Simulation summary

formula; space group; system; theory; remark; result
InGa₂Al₂N₅; No. 107; (110) face, t_film = 4.3 Å; PBEsol; -; E_vac − E_CBM 3.8 eV
In₂SbBi; No. 122; (110) face, t_film = 4.7 Å; HSE06; -; ionisation energy 4.9 eV
Rh₅PtAl₆; No. 65; neutral vacancy on the Al sublattice (next to 6 Al, 1 Pt and 7 Rh), cell size N_atoms = 36; vdW-DF; -; density of states within about 0.4 eV of the Fermi energy 0.282 states/eV per atom
Fe₂Ni₅; No. 15; (100) face, t_film = 10.9 Å; PBEsol; -; surface formation energy 2.8 J/m^2
ScCo₂ZnGe₂; No. 164; (112̄0) face, t_film = 4.0 Å; r2SCAN; -; surface formation energy 1.6 J/m^2
Hg2ZnS3; C2; Cd substituting for Hg, 1 in 8; HSE06; -; "computed largest energy gap near the Fermi level 2.332 eV; computed energy separation between the highest filled and lowest empty states 2.332 eV"
InGa2P3; Pmn21; Ge substituting for P (next to 1 Ga and 3 In), 1 in 12; r2SCAN; -; "computed largest energy gap near the Fermi level 0.773 eV; computed energy separation between the highest filled and lowest empty states 0.000 eV"
H₄CoO₂Br₂; No. 12; S on the Br site, substitution level 1/6; LDA+U; doubtful; computed largest energy gap near the Fermi level 1.091 eV
Mg₃RhCu₂In₃; No. 189; -; PBEsol; -; computed band gap Eg 0.0 eV
Tl2SeI4; I4/mmm; (101) surface, 17.6 Å film; LDA; doubtful: it includes the strain energy of another functional's geometry; surface formation energy 0.1 J/m^2
HfTi5Ga6; Immm; (001) surface, 17.9 Å film; HSE06; -; density of states within about 0.2 eV of the Fermi energy 0.550 states/eV per atom
NbNi2Al; P4/mmm; Au substituting for Ni, 25% Au; LDA; -; density of states within about 0.4 eV of the Fermi energy 0.695 states/eV per atom